First-principles data

Task: estimate the r2SCAN+rVV10 result for the etch step (*Ge)2(*SiH)Ge• + C2F6(g) → (*Ge)2(*SiH)GeF + CF3(CF2)(g) (the dangling bond taking F from C2F6) on Si0.5Ge0.5(100)-(2×1), with one H on each dimer atom (1.22 nm² cell) (remark: its k-points omit Γ, so the gap may be too wide; one random arrangement of the alloy).
Answer: energy of the highest occupied state of the initial slab, referenced to vacuum -4.99 eV, position of the slab's lowest empty level prior to reaction, with the vacuum level set to zero -4.10 eV and vacuum-referenced energy of the slab's highest occupied state after reaction and desorption of any volatile product -5.38 eV

Task: estimate the r2SCAN + harmonic transition-state theory result for a near-interface Ge dangling bond with two Si and one Ge back-bonds at SiO2 on strain-relaxed Si0.75Ge0.25(001) (0.9 Å into the Si0.75Ge0.25 from interface 1, total charge +1, reaction: Ge-H → bare Ge + H in a nearby bond) (remark: one path at one site in one model; the products have a lower arrangement; only H's modes are counted; no tunnelling; the same calculation in HSE06 missed its lab check).
Answer: k_r,H/k_r,D at 125 °C 2.0 and k_r,H/k_r,D at 400 °C 1.6

Task: estimate the G0W0@ωB97X-D3(BJ)//ωB97X-D3(BJ) result for gaseous Ga(SiCl3)Cl2 (name: dichloro(trichlorosilyl)gallium) (remark: not checked against measurements).
Answer: E_B of occupied level 14 (numbered from the HOMO, degenerate levels grouped) 27.0 eV, E_B of occupied level 15 (numbered from the HOMO, degenerate levels grouped) 27.8 eV and E_B of occupied level 16 (numbered from the HOMO, degenerate levels grouped) 27.8 eV

Q: What does HSE06 give for the point defect Ir_Ba in tetragonal barium titanium oxide in P4mm, tetragonal (with the pure elements as reservoirs) (remark: the perfect host is probably unstable at 0 K; a hybrid suits this metal reservoir poorly; not checked against measurements)?
A: The formation energy at the VBM for charge state 0 is 7.92 eV and the formation energy at the VBM for charge state -1 is 10.44 eV.

Q: What does HSE06 ΔSCF on r2SCAN geometries give for V_As-V_Al in aluminium arsenide (AlAs) (charge 0, atom: Al with 3 As at 2.39 to 2.41 Å, 3.0 Å from the defect) (remark: such values missed their lab check, which had only other elements; one k-point can split like atoms by about 0.3 eV)?
A: The Al 2p BE shift vs. pristine crystal is 0.78 eV.

Q: What does r2SCAN with semicore states give for an O atom (bonded to 1 In and 2 Ga at 1.85 to 2.11 Å) in amorphous In-Ga-O with In:Ga = 2:1 (defect-free, quenched sample 5) (remark: such values missed their lab check; a learned potential made the glass)?
A: The ¹⁷O quadrupole coupling C_Q (eQV_zz/h) is 5.36 MHz.

Q: What does harmonic transition-state theory on RPBE//rev-vdW-DF2 give for the reaction Ru(C6H6)(chd)* → Ru(C6H6)* + chd* on Ru(10-15) precovered with 5.9 O per nm² (1.69 nm² cell, chd: 1,3-cyclohexadiene) (remark: the barrier may be far too high, as the path may not begin at the reactant's lowest pose; the layer rearranges into a higher form than its reference, and a lower one may exist; the search may have missed a lower arrangement of the layer; no saddle was found on the path; may be too fast, as any rise to the separated fragments isn't counted)?
A: The base-10 logarithm of the reaction probability per incident gas molecule at 300 °C, if not blocked by the layer is -5.3.

Q: What does HSE06 on r2SCAN geometries give for an In atom (bonded to 6 O; 3.49 Å from the defect) at interstitial H (charge -1; as H on metal; nearest metals Zn at 2.0 Å, In at 2.0 Å, Zn at 2.0 Å, Zn at 2.3 Å and Zn at 3.1 Å) in amorphous In-Zn-O with In:Zn = 2:1 (remark: such values missed their lab check, which had only other elements; a learned potential made the glass; it may ionize in a larger cell; usually not the lowest form at this charge; the sign means little, as η is near 1)?
A: The indium-115 quadrupolar coupling C_Q is -142 MHz.

Task: estimate the r2SCAN+rVV10 result for a 1T-SnS2-monolayer-supported Al4 cluster (lowest flat-lying form) (remark: the flat form isn't level).
Answer: shortest Al-Al distance in the cluster 2.57 Å, shortest distance to a surface S atom 2.31 Å, net atomic charge summed over the cluster, Bader method 4.90 e, Hirshfeld-partitioned net spin moment on the supported cluster 0.0 Bohr magnetons and adhesion energy relative to the free cluster frozen in its supported geometry (positive = bound) 6.46 eV

Task: estimate the rev-vdW-DF2//r2SCAN+rVV10 result for the ligand transfer F* + In(CH3)3 → CH3* + InF(CH3)2, which hands CH3 to a top Zr atom (originally bonded to 6 F) on (-111) surface of β-ZrF4 (1.80 nm² cell) (remark: r2SCAN+rVV10 missed its lab check on barriers; a higher saddle may lie on the way; a lower path may exist; the barrier may be largely the molecule's release from another site; the saddle may be that of another motion).
Answer: E_TS relative to the separated reactants -0.11 eV, reverse activation energy from the adsorbed products 0.60 eV and overall activation energy with desorption included, taken as the largest climb from any state to a later one 1.83 eV

Task: estimate the LAK on r2SCAN geometries result for an O atom (bonded to 3 Zn; 3.46 Å from the defect) at an O vacancy (charge +2; the missing O was bonded to 1 Ga and 3 Zn; nearest metals Zn at 2.3 Å, Zn at 2.8 Å, Zn at 3.3 Å, Zn at 3.3 Å and Zn at 3.6 Å) in amorphous Ga-Zn-O with Ga:Zn = 1:2 (remark: such values missed their lab check; a learned potential made the glass; includes a lasting rearrangement of the glass).
Answer: ¹⁷O quadrupole coupling C_Q (eQV_zz/h) 4.58 MHz

Q: What does HSE06 on r2SCAN geometries give for a Zn atom (neighbours O at 1.95, 1.96 and 2.02 Å; H at 1.62 Å; nearest metal Zn at 2.65 Å; 1.62 Å from the defect) at an O vacancy holding one H (charge -1; as H on metal; the missing O was bonded to 3 Zn; nearest metals Zn at 1.7 Å, Zn at 1.7 Å, Zn at 2.8 Å, Zn at 3.1 Å and In at 3.1 Å) in amorphous In-Zn-O with In:Zn = 1:2 (remark: such values missed their lab check; a learned potential made the glass; it may ionize in a larger cell; metals trap two of the electrons, and in HSE06 such forms are almost never as stable as charge +1; includes a lasting rearrangement of the glass)?
A: The ⁶⁷Zn quadrupolar coupling constant C_Q is 19.2 MHz and the η_Q is 0.84.

Q: What does HSE06 on r2SCAN+rVV10 geometries give for layered hexagonal GaN co-doped with 8.33 cat% Li and 16.7 cat% Hf, held flat (stress-free, one quasi-random Ga36Hf8Li4N48 cell) (remark: not checked against measurements)?
A: The ΔE_VBM with respect to the wurtzite phase (aligned at anion sites) is 0.22 eV and the CBO with respect to the wurtzite phase (anion-aligned, positive if higher than in wurtzite) is -0.05 eV.

Task: estimate the DD-PBE0 on r2SCAN geometries result for germanium interstitial in amorphous TiO2 (charge +4, mean over cells) (remark: not checked against measurements; a learned potential made the glass; a lower path may be missing).
Answer: diffusion barrier for 10 Å of travel starting at the global-minimum site 2.85 eV

Task: estimate the HSE06 result for the point defect Au_i in hafnium(IV) silicate (HfSiO4) in I41/amd, tetragonal (in the lowest form on its migration path) (remark: a rival form or path lies close; not checked against measurements).
Answer: relaxation volume (charge state -1, electron reservoir at the VBM) 15.3 Å^3 and relaxation volume for q = -1, E_F at the CBM 11.3 Å^3

Task: estimate the HSE06 on r2SCAN geometries result for germanium on the boron sublattice at the As-core 30° Shockley partial dislocation in boron monoarsenide (BAs) in F-43m, cubic (Burgers vector 1/6⟨112⟩, line along ⟨110⟩, glide plane (111), core structure: glide set, with its core atoms paired along the line, one defect per 13.5 Å of line) (remark: the same calculation in r2SCAN missed its lab check in Si; includes the potential of a charged line, which depends on the cell).
Answer: binding energy to the dislocation (positive = attractive) at a Fermi level 0.12 eV above the VBM 0.49 eV and binding energy to the dislocation (positive = attractive) at a Fermi level 1.16 eV above the VBM 1.17 eV